Formula, Space group, System, Theory, Remark, Result
ScSe, P63/mmc, on the lattice of ScTe, r2SCAN+rVV10, -, electronic density of states near the Fermi level (within about 0.2 eV) 0.824 states/eV per atom; Voigt–Reuss–Hill shear modulus 26.21 GPa; Young's modulus (Voigt–Reuss–Hill average) 60.50 GPa; C11 56.95 GPa; C12 -1.60 GPa; C13 23.83 GPa
Ni3Pt5Co2, "C2/m, No. 12", "biaxially strained by +1.6% in the (001) plane, cell otherwise fixed", PET-OMat-S (machine-learned potential), -, E_strained − E_unstrained 9.253 meV/atom; direction-averaged in-plane stress σ_ip (positive for tension) 6.720 GPa
LaAs2O4I, P4/mmm, -, PBEsol, -, E_form -1.71 eV/atom
Ga3CoTi4, "P4/mmm, No. 123", -, PBEsol+DMFT, -, largest persistent d-electron local moment in the paramagnet 0.279 Bohr magnetons; maximum instantaneous local moment of a d shell 1.653 Bohr magnetons; m*/m_band 1.317
YGe3, "Cmcm, No. 63", "biaxially strained by +2% in the (100) plane, cell otherwise fixed", r2SCAN, -, mean nearest-neighbour (NN) spacing 2.637 Å; shortest Y–X distance (X in the first shell) 3.011 Å; longest Y–neighbour distance in the first coordination sphere 3.302 Å
RhSc2Mg, "P4/mmm, No. 123", -, SCAN, doubtful, electronic density of states near the Fermi level (within about 0.2 eV) 0.723 states/eV per atom; mean Fermi velocity ⟨v_F⟩ 3.190 10⁵ m/s
C2HgN2S2, "Cmce, No. 64", -, r2SCAN+D3(BJ), -, theoretical electronic band gap 1.87 eV
L12 Fe3Ga, Pm-3m, "+2% uniaxial strain along [110], other dimensions held", HSE06, -, theoretical electronic band gap 0.00 eV